DFT results

We ran r²SCAN on Sr2PdGa3 [Pmm2] and found that its unscreened plasma energy of free electrons is 4.29 eV, its least unscreened plasma energy over polarisations is 3.46 eV, its lowest plasmon is 11.25 eV, its plasmonic quality −ε1/ε2 at 633 nm is 0.40, its sunlight absorbed by an opaque piece is 41 % and its daylight through a 10 nm film is 41 %.

When TaCa₂Na₃Se₆ [C2/m] is calculated with r2SCAN+rVV10 shifted to the HSE06 gap, the refractive index at 589 nm (nearly perpendicular to the ab plane) is 3.41, the refractive index at 589 nm (along b) is 3.54 and the refractive index at 589 nm (at 10° from a) is 3.70.

When PtY₂Ca [Cmcm] is calculated with r²SCAN, the resistivity times mean free path along worst axis is 34.9 ×10⁻¹⁶ Ω m² and the spin polarisation of current is -9 %.

When AlRhCaSi₂ [I-4m2] is calculated with r²SCAN, the mean interband ε2 from 800 to 2500 nm is 22.

When AuY₆Te₅ [C2/m] is calculated with r2SCAN+rVV10, the electrons per atom (filled shells, Te 5p) is 4.6 and the band centre from the Fermi level (filled shells, Te 5p) is -4.31 eV.

When NiLi₄SbO₆ [C2] is calculated with HSE06, the sizes of the largest moments within atomic spheres (Ni) is 0.88 μB.

When NbSe₃ [P2₁/m] is calculated with r2SCAN+rVV10, the electrons per atom (filled shells, Nb 4d) is 4.0, the electrons per atom (filled shells, Se 4p) is 4.2 and the band centre from the Fermi level (filled shells, Se 4p) is -3.30 eV.

When Zn₂Ba₅ [C2/c] is calculated with r²SCAN, the electrons per atom (filled shells, Ba 5p) is 6.0, the band centre from the Fermi level (filled shells, Ba 5p) is -14.55 eV, the electrons per atom (filled shells, Zn 3d) is 10 and the band centre from the Fermi level (filled shells, Zn 3d) is -7.23 eV.